Simulation summary

[DD-RSH-CAM+SOC] GeO₂ [C2/m], +1% uniaxial strain along [001], other dimensions held: theoretical minimum direct band gap = 9.425 eV; vs experiment: unstrained GeO2 (rutile, P42/mnm): band gap 4.68 eV
[DFT (r2SCAN)] HfCaN₂ [I4₁/amd]: theoretical minimum direct band gap = 0.531 eV
[DFT (r2SCAN)] Mn4Pt2CuAu [C222]: cell volume per atom = 15 Å³/atom
[DFT (r2SCAN)] Al6PAs5 [R3]: Voigt–Reuss–Hill shear modulus = 45.03 GPa, E_VRH = 113.4 GPa, elastic stiffness c11 = 144.9 GPa, elastic stiffness c12 = 52.98 GPa, elastic stiffness c13 = 36.48 GPa